First-principles data

InGaZnO4 (P2/m), Si on Ga's site next to Zn on Ga's site, Ga and Zn ordered in rows, charge 0, atom: O with 1 Si at 1.64 Å and 2 Zn at 2.03 to 2.13 Å, 1.6 Å from the defect; r²SCAN ΔSCF (remark: such values missed their lab check); O 1s core-level shift relative to the same site in the perfect crystal: 0.26 eV; O 1s core-level shift with respect to the site-averaged pristine bulk value: 0.53 eV; initial-state term of ΔEB(O 1s) (defective minus perfect crystal, same site): -0.08 eV; final-state term of the O 1s CLS (referenced to the equivalent site in the defect-free bulk): 0.34 eV